The (001) surface plane of Nb₂Sn₃ [Cmce, no. 64] (film thickness 7.1 Å) was studied in r²SCAN, where its density of states within about 0.2 eV of the Fermi energy equals 0.609 states/eV per atom.

Within mBEEF, Ta₂Ru₃IrAl₂ [P4mm, no. 99] is found to have a density of states within about 0.2 eV of the Fermi energy of 0.472 states/eV per atom.